Calculated properties

Crystal; Symmetry; Method; ρ(300 K) [micro-ohm cm]; lab value
V2ZnC MAX phase; -; GGA-PBEsol; 49.2; -
tetragonal Pt4ZnInSi; #123; r²SCAN; 5.8; -
tetragonal Au3Cd; #139; r²SCAN; 5.6; -
cubic Laves phase LaAl2; #227; GGA-PBEsol; 48.9; -
trigonal YScTe2; #164; r²SCAN; 45.0; -
tetragonal Th2Bi2AsSe; #99; GGA-PBEsol; 10.8; -
BaIr2BP; P4/nmm; r²SCAN; 58.3; -
cubic YbNiH3; #221; r²SCAN; 5.4; -
hexagonal LuIn2; #191; GGA-PBEsol; 24.8; -
SrNiN; P42/mmc; GGA-PBEsol; 4.8; -
hexagonal HfB2; -; GGA-PBEsol; 4.8; resistivity 11 μΩ cm
ThPtGa; P-62m; r²SCAN; 43.7; -
AuCd-type MoPt; -; r²SCAN; 17.5; -
cubic RhIn2; #225; GGA-PBEsol; 7.6; -
PdGa; P213; r²SCAN; 14.5; -
hexagonal Ti2CSe; #194; GGA-PBEsol; 18.0; -
tetragonal KCu2S2; #139; GGA-PBEsol; 45.6; -
orthorhombic CsHg2; #74; r²SCAN; 83.7; -
half-Heusler CuCdSb; -; r²SCAN; 15.5; -
tetragonal MgPt2Be; #123; GGA-PBEsol; 3.8; -
MgNi2B2; I4/mmm; r²SCAN; 15.1; -
trigonal HgPd2Te3; #164; r²SCAN; 65.3; -
YRu2Si2; I4/mmm; GGA-PBEsol; 15.1; -
tetragonal NaCaNi2N2; #115; r²SCAN; 3.4; -
hexagonal Nb2BeBP; #187; r²SCAN; 30.5; -
tetragonal Zr2SiSb3; #115; r²SCAN; 29.8; -
hexagonal CaZn5; #191; r²SCAN; 12.2; -
tetragonal CaMg2Ga2; #139; GGA-PBEsol; 16.9; -
LaRhZn2Al2; Cmmm; r²SCAN; 24.0; -
tetragonal CaYTe2; #123; GGA-PBEsol; 26.6; -
trigonal NaZr2CS2; #164; GGA-PBEsol; 28.9; -
IrBe2; I4/mmm; GGA-PBEsol; 10.7; -